DFT results

When VSmO4 in P6222 (temperature: 1200) is calculated with PET-OMat corrected by r²SCAN, by classical dynamics, the average linear CTE (300–1200 K, MD with a DFT-corrected MLIP) is 4.6 ppm/K.
When Ho3Pd8Te4 in Pm-3m is calculated with DFT-r2SCAN, the volume is 19.9 Å3/atom.